PBE run on PbAu2ZrSe4 (Imm2) finished: DOS within ~0.2 eV of EF = 0.215 states/eV per atom
PBE+D3(BJ) run on WMoS3Se (P3m1), -1% biaxial strain in the (0001) plane finished: reciprocal of the direction-averaged inverse hole effective mass = 0.792 m0, strain-induced change in total energy = 3.145 meV/atom, avg. in-plane stress (+ = tension) = -2.858 GPa
PBE run on L12 Ni3Pt finished: incompressibility = 194 GPa
MACE-MPA-0 (machine-learned potential) run on TaCu (P-6m2) finished: lowest zone-centre optic mode frequency (negative when imaginary) = 69.43 1/cm